Calculated properties

Compound & Symmetry & Method & Anisotropic Eliashberg T$_c$ with SOC [K] \\
\hline
NbPo$_3$ & #63 & anisotropic Eliashberg theory in PBEsol, with spin-orbit coupling & 0.0 \\
D022 TaPt3 & I4/mmm & anisotropic Eliashberg theory in PBEsol, with spin-orbit coupling & 0.0 \\